Computed values

Within r²SCAN, SrMg5In2 [#71] is found to have a shear modulus of 22 GPa and a Young's modulus of 55 GPa.